amorphous In-Ga-Zn-O (In:Ga:Zn = 1:2:1), hydroxyl's O at interstitial H (charge +1) by r2SCAN with a full core hole (remark: such values missed their lab check; a learned potential made the glass; some sites include a lasting rearrangement of the glass) => scatter (1σ) of the centroid of the O K-edge absorption (over 32 sites) 0.25 eV, centroid of the O K-edge absorption (over 528 to 548 eV, with 1 eV broadening, calibrated to ZnO's measured peak, mean over the 8 sites where it's bonded to 2 Ga) 539.50 eV, centroid of the O K-edge absorption (over 528 to 548 eV, with 1 eV broadening, calibrated to ZnO's measured peak, mean over the 5 sites where it's bonded to 1 Ga and 1 Zn) 539.49 eV, centroid of the O K-edge absorption (over 528 to 548 eV, with 1 eV broadening, calibrated to ZnO's measured peak, mean over the 3 sites where it's bonded to 2 In and 1 Zn) 539.14 eV, centroid of the O K-edge absorption (over 528 to 548 eV, with 1 eV broadening, calibrated to ZnO's measured peak, mean over the 5 sites where it's bonded to 1 In and 1 Ga) 539.62 eV, centroid of the O K-edge absorption (over 528 to 548 eV, with 1 eV broadening, calibrated to ZnO's measured peak, mean over the 3 sites where it's bonded to 1 In, 1 Ga and 1 Zn) 539.55 eV
a-InZnO (In:Zn = 1:2), random O atom, non-defective by LAK with a full core hole on r2SCAN geometries (remark: such values missed their lab check; a learned potential made the glass) => scatter (1σ) of the centroid of the O K-edge absorption (over 56 sites) 0.23 eV, centroid of the O K-edge absorption (over 528 to 548 eV, with 1 eV broadening, calibrated to ZnO's measured peak, mean over the 4 sites where it's bonded to 2 In and 1 Zn) 538.16 eV, centroid of the O K-edge absorption (over 528 to 548 eV, with 1 eV broadening, calibrated to ZnO's measured peak, mean over the 17 sites where it's bonded to 2 In and 2 Zn) 538.43 eV, centroid of the O K-edge absorption (over 528 to 548 eV, with 1 eV broadening, calibrated to ZnO's measured peak, mean over the 6 sites where it's bonded to 3 In and 1 Zn) 538.39 eV, centroid of the O K-edge absorption (over 528 to 548 eV, with 1 eV broadening, calibrated to ZnO's measured peak, mean over the 19 sites where it's bonded to 1 In and 3 Zn) 538.33 eV, centroid of the O K-edge absorption (over 528 to 548 eV, with 1 eV broadening, calibrated to ZnO's measured peak, mean over the 3 sites where it's bonded to 4 Zn) 538.55 eV